{"formula": "wurtzite aluminium nitride", "sg": "P6₃mc", "case": "Ge_Al–Ca_Al center, charge +1, spin 1/2, about C1 symmetry, nucleus: Al with 4 N at 1.86 to 1.90 Å, 1.9 Å from the atom with the most spin, the higher in isotropic coupling's size of 2 such", "xc": "HSE", "²⁷Al quadrupolar coupling constant [MHz]": 6.39, "EFG asymmetry parameter η": 0.60, "Voronoi spin population of the atom [electrons]": -0.004, "atomic s spin population ρs (PAW sphere) [electrons]": -0.003, "net p-electron spin within the atom's projector augmented-wave sphere [electrons]": -0.006, "d-projected spin magnetization within the atom's PAW sphere [electrons]": 0.003}
{"formula": "alpha-aluminum(III) oxide", "case": "V_Al–Ga_Al center, charge -2, spin 1/2, about C1 symmetry, nucleus: Al with 6 O at 1.83 to 2.00 Å, 2.0 Å from the atom with the most spin", "xc": "r²SCAN on HSE06 geometries", "²⁷Al quadrupolar coupling constant [MHz]": 4.40, "Voronoi spin population of the atom [electrons]": -0.006}